DFT results

| Formula | Symmetry | Case | Theory | Remark | Result |
|---|---|---|---|---|---|
| Hf₂In₅ | - | (100) slab, about 10 Å thick, with Tl for the outermost In | rev-vdW-DF2 | - | average DOS within approximately ±0.2 eV of the Fermi level 0.759 states/eV per atom |
| Ra₂ScSbO₆ | Fm3̄m | selenium-for-oxygen substitution (Se(O)), 16.7% Se | r2SCAN | - | computed width of the largest electronic gap close to EF 1.486 eV; computed HOMO-LUMO energy gap ΔEHL 1.486 eV |
| (010)-oriented SrLaCuTe₃ surface | P2₁/m | 8.7 Å film | r2SCAN+D3(BJ)-ATM | - | E_vac − E_CBM 3.18 eV |
| GaAl₅PAs₅ | R3 | neutral arsenic vacancy (V(As)) (site 1 of 3), 24-atom cell | DD-RSH-CAM | doubtful | computed width of the largest electronic gap close to EF 0.682 eV; net μ_spin per cell 1 Bohr magnetons |